Computed values

1. ordered In0.75Al0.25P0.5As0.5 [#38], N on the As site, 1 in 8: HISS calculated widest gap near the Fermi level 1.257 eV, calculated gap between filled and empty levels 1.257 eV